Computed values

When hexagonal Cu<sub>2</sub>HfSn [P6<sub>3</sub>/mmc] is calculated with r²SCAN, the volume is 17 Å3/atom. We ran r²SCAN on CaCuAl4 [Cmcm] and found that its real relative permittivity (n² − k²) at 633 nm is -3.9 and its imaginary part of the relative permittivity at 633 nm is 33. When rhombohedral UHSeS [R3m] is calculated with r2SCAN+rVV10, the mean Bader charge on uranium atoms is 2.04 e, the mean Bader charge on hydrogen atoms is -0.47 e, the mean Bader charge on selenium atoms is -0.70 e and the mean Bader charge on sulfur atoms is -0.86 e. When triclinic Li<sub>7</sub>Ti<sub>5</sub>O<sub>12</sub> [P1] is calculated with r2SCAN+U, the conduction-band effective mass 9° off the ac-plane normal is 3.5 mₑ, the electron effective mass m<sub>e</sub>* at 5° from a is 3.8 mₑ and the electron effective mass perpendicular to the ab plane is 20 mₑ. When UNI [P4/nmm] is calculated with r2SCAN+rVV10, the number of electrons in occupied 5p states per I atom is 5.1 and the occupied I 5p band center relative to the Fermi level is -3.66 eV. When Ca5In3 [P-62m] is calculated with r²SCAN, the Ca-3d N(E<sub>F</sub>) per eV per Ca atom is 0.17, the In-5s N(E<sub>F</sub>) per eV per In atom is 0.029 and the In-5p N(E<sub>F</sub>) per eV per In atom is 0.29. We ran r2SCAN+rVV10 on monoclinic RbCaCdCl<sub>5</sub> [C2/c] and found that its magnitude of the Ca quadrupole coupling constant is 2.60 MHz, its highest-frequency Ca NQR line is 0.555 MHz, its electric field gradient V<sub>zz</sub> at Cd is -4.33 ×10²¹ V/m² and its (V<sub>xx</sub> − V<sub>yy</sub>)/V<sub>zz</sub> at the Cd site is 0.98. When SrCaZr2O6 [Cmmm] is calculated with r²SCAN, the rate of change of the band gap with pressure is 11.2 meV/GPa, the calculated ∂E<sub>g</sub>/∂(ln V) is -1.75 eV, the calculated derivative of the smallest direct gap with respect to ln V is 0.21 eV and the bulk modulus −V(∂P/∂V) is 157 GPa. When ZrPdAs [Pmmn] is calculated with r²SCAN, the worst-axis resistivity scaling figure of merit ρ<sub>0</sub> × λ is 56.8 ×10⁻¹⁶ Ω m². We ran r2SCAN+U+rVV10 on monoclinic PbMoCl<sub>6</sub> [C2/c] and found that its number of electrons in occupied 6s states per Pb atom is 2.0, its lead 6s band centre (filled states only, valence band top at zero) is -6.50 eV, its number of electrons in occupied 6p states per Pb atom is 1.2, its number of electrons in occupied 4d states per Mo atom is 4.4, its number of electrons in occupied 3p states per Cl atom is 5.4 and its chlorine 3p band centre (filled states only, valence band top at zero) is -2.26 eV. When MgMnRuGa [F-43m] is calculated with r²SCAN, the Mg–Mn nearest-neighbor distance is 2.66 angstrom, the Mg–Ru nearest-neighbor distance is 2.66 angstrom and the Mn–Ga nearest-neighbor distance is 2.66 angstrom. When CaInSb [I4/mmm] is calculated with r2SCAN+rVV10, the Fermi-level density of states is 0.63 per eV per atom. When trigonal CoNiAs<sub>2</sub> [P-3m1] is calculated with r²SCAN, the volume is 14 Å3/atom. When ε-indium(II) selenide is calculated with r2SCAN+rVV10, the elastic constant C<sub>11</sub> is 70.7 GPa, the elastic constant C<sub>12</sub> is 24.7 GPa, the elastic constant C<sub>13</sub> is 12.6 GPa, the elastic constant C<sub>33</sub> is 32.2 GPa and the elastic constant C<sub>44</sub> is 9.9 GPa. We ran r2SCAN+rVV10 on monoclinic Y<sub>6</sub>Sn<sub>2</sub>SbSe<sub>3</sub> [C2/m] and found that its number of electrons in occupied 5s states per Sb atom is 1.5, its occupied Sb 5s band center relative to the Fermi level is -9.79 eV, its number of electrons in occupied 5p states per Sb atom is 3.9, its occupied Sb 5p band center relative to the Fermi level is -2.80 eV, its number of electrons in occupied 4p states per Se atom is 4.7 and its occupied Se 4p band center relative to the Fermi level is -4.68 eV. We ran HSE on Ca3Mn2CmO8 [P4mm] and found that its calculated energy gap for one spin direction is 3.75 eV.